DFT results

formula	case	functional	remark	result
amorphous InGaZnO4 (cooled at 3 K/ps)	Ga atom (bonded to 4 O at 1.80 to 1.85 Å), defect-free, quenched sample 4	DFT-r2SCAN	such values missed their lab check; a learned potential made the glass	quadrupole coupling C_Q of ⁷¹Ga 10.8 MHz; field-gradient asymmetry η 0.87
In-Ga-Zn oxide (amorphous, 1:2:1 metal atomic ratio)	Ga atom (bonded to 4 O; 2.89 Å from the defect) at an O vacancy holding one H (charge -1; as H on metal; the missing O was bonded to 3 In and 1 Ga; nearest metals Ga at 2.3 Å, In at 2.3 Å, In at 2.4 Å, In at 2.5 Å and Zn at 3.1 Å)	HSE06 on r2SCAN geometries	such values missed their lab check; a learned potential made the glass; it may ionize in a larger cell; metals trap two of the electrons, and in HSE06 such forms are almost never as stable as charge +1; includes a lasting rearrangement of the glass	quadrupole coupling C_Q of ⁷¹Ga -16.7 MHz
In-Ga-Zn oxide (amorphous, 2:3:1 metal atomic ratio)	Ga atom (bonded to 5 O; 2.54 Å from the defect) at interstitial H (charge +1; as a hydroxyl; nearest metals Ga at 2.4 Å, Ga at 2.5 Å, Ga at 2.8 Å, Ga at 2.8 Å and In at 3.2 Å)	HSE06 on r2SCAN geometries	such values missed their lab check; a learned potential made the glass	quadrupole coupling C_Q of ⁷¹Ga 6.4 MHz
a-GaZnO (Ga:Zn = 2:1)	Ga atom (bonded to 4 O; 3.33 Å from the defect) at an O vacancy (charge 0; the missing O was bonded to 3 Ga; nearest metals Ga at 1.4 Å, Ga at 1.6 Å, Ga at 2.3 Å, Zn at 3.2 Å and Ga at 3.3 Å)	LAK on r2SCAN geometries	such values missed their lab check; a learned potential made the glass	quadrupole coupling C_Q of ⁷¹Ga -14.9 MHz
In-Ga-Zn oxide (amorphous, 2:1:1 metal atomic ratio)	Ga atom (bonded to 4 O; 3.00 Å from the defect) at interstitial H (charge -1; as H on metal; nearest metals In at 1.7 Å, Zn at 2.3 Å, Ga at 3.0 Å, In at 3.4 Å and In at 3.4 Å)	LAK on r2SCAN geometries	such values missed their lab check; a learned potential made the glass; usually not the lowest form at this charge	quadrupole coupling C_Q of ⁷¹Ga 13.3 MHz
In-Ga-Zn oxide (amorphous, 1:3:2 metal atomic ratio)	Ga atom (bonded to 5 O at 1.85 to 2.04 Å), quenched, defect-free, sample ID 3	DFT-r2SCAN	such values missed their lab check; a learned potential made the glass	quadrupole coupling C_Q of ⁷¹Ga -21.6 MHz; field-gradient asymmetry η 0.88
In-Ga-Zn oxide (amorphous, 1:1:4 metal atomic ratio)	Ga atom (bonded to 4 O; 3.26 Å from the defect) at interstitial H (charge -1; as a hydroxyl; nearest metals Zn at 2.4 Å, Zn at 2.5 Å, Ga at 2.5 Å, Ga at 2.8 Å and In at 3.2 Å)	DFT-r2SCAN	such values missed their lab check; a learned potential made the glass; it may ionize in a larger cell; metals trap two of the electrons, and in HSE06 such forms are almost never as stable as charge +1; includes a lasting rearrangement of the glass	quadrupole coupling C_Q of ⁷¹Ga -9.5 MHz; field-gradient asymmetry η 0.24
In-Ga-Zn oxide (amorphous, 4:2:3 metal atomic ratio)	Ga atom (bonded to 4 O at 1.80 to 1.89 Å) (the higher in coupling of 2 such), quenched, defect-free, sample ID 2	LAK on r2SCAN geometries	such values missed their lab check; a learned potential made the glass	quadrupole coupling C_Q of ⁷¹Ga 16.8 MHz
amorphous Ga-Zn oxide (Ga:Zn = 1:5)	Ga atom (bonded to 4 O; 3.91 Å from the defect) at an O vacancy (charge 0; the missing O was bonded to 2 Ga and 1 Zn; nearest metals Ga at 1.4 Å, Ga at 1.6 Å, Zn at 1.7 Å, Zn at 3.3 Å and Zn at 3.4 Å)	HSE06 on r2SCAN geometries	such values missed their lab check; a learned potential made the glass	quadrupole coupling C_Q of ⁷¹Ga -20.9 MHz
a-GaZnO (Ga:Zn = 1:2)	Ga atom (bonded to 4 O at 1.81 to 1.88 Å) (the lower in coupling of 2 such), quenched, defect-free, sample ID 1	r2SCAN with semicore states	such values missed their lab check; a learned potential made the glass	quadrupole coupling C_Q of ⁷¹Ga 12.1 MHz
In-Ga-Zn oxide (amorphous, 2:2:1 metal atomic ratio)	Ga atom (bonded to 4 O; 3.28 Å from the defect) at interstitial H (charge -1; as H on metal; nearest metals In at 1.7 Å, Ga at 2.5 Å, Ga at 2.6 Å, Ga at 3.3 Å and Ga at 3.3 Å)	HSE06 on r2SCAN geometries	such values missed their lab check; a learned potential made the glass; the structure isn't a minimum in HSE06; usually not the lowest form at this charge	quadrupole coupling C_Q of ⁷¹Ga 18.7 MHz
In-Ga-Zn oxide (amorphous, 1:3:6 metal atomic ratio)	Ga atom (bonded to 4 O; 3.78 Å from the defect) at an O vacancy holding one H (charge -1; as H on metal; the missing O was bonded to 1 Ga and 2 Zn; nearest metals Ga at 1.5 Å, Zn at 1.7 Å, Zn at 1.8 Å, Zn at 2.7 Å and Ga at 3.3 Å)	LAK on r2SCAN geometries	such values missed their lab check; a learned potential made the glass; metals trap two of the electrons, and in HSE06 such forms are almost never as stable as charge +1	quadrupole coupling C_Q of ⁷¹Ga -7.8 MHz
a-GaZnO (Ga:Zn = 5:1)	Ga atom (bonded to 4 O at 1.82 to 1.91 Å), quenched, defect-free, sample ID 2	LAK on r2SCAN geometries	such values missed their lab check; a learned potential made the glass	quadrupole coupling C_Q of ⁷¹Ga -18.3 MHz
a-InGaO (In:Ga = 2:1)	Ga atom (bonded to 4 O; to 5 O without the defect; 2.51 Å from the defect) at an O vacancy holding one H (charge -1; as H on metal; the missing O was bonded to 3 In and 1 Ga; nearest metals In at 1.7 Å, Ga at 2.2 Å, In at 2.2 Å, Ga at 2.5 Å and Ga at 3.5 Å)	DFT-r2SCAN	such values missed their lab check; a learned potential made the glass; metals trap two of the electrons, and in HSE06 such forms are almost never as stable as charge +1	quadrupole coupling C_Q of ⁷¹Ga -25.0 MHz; field-gradient asymmetry η 0.82
amorphous In-Ga-Zn oxide (In:Ga:Zn = 1:4:1)	Ga atom (bonded to 5 O at 1.86 to 2.28 Å), defect-free, quenched sample 1	r2SCAN with semicore states	such values missed their lab check; a learned potential made the glass	quadrupole coupling C_Q of ⁷¹Ga -10.6 MHz
a-InGaO (In:Ga = 1:5)	Ga atom (bonded to 4 O; 2.48 Å from the defect) at interstitial H (charge +1; as a hydroxyl; nearest metals Ga at 2.4 Å, Ga at 2.5 Å, In at 2.5 Å, Ga at 2.8 Å and Ga at 2.9 Å)	HSE06 on r2SCAN geometries	such values missed their lab check; a learned potential made the glass	quadrupole coupling C_Q of ⁷¹Ga -13.8 MHz